Computed values

Formula; System; Theory; Remark; Initial-state part of the Cl 2p3/2 shift (relative to Cl bonded to Si in gaseous SiCl4) [eV]
clean hexagonal La2O3(0001); Cl atom (bonded to 3 La of the surface) of reacted SiCl4 (split into Cl3Si (on La and O) and Cl (on La)), surface coverage 0.83 nm⁻²; r²SCAN ΔSCF on r²SCAN+rVV10 geometries; "not checked against measurements; other products may be lower"; -2.84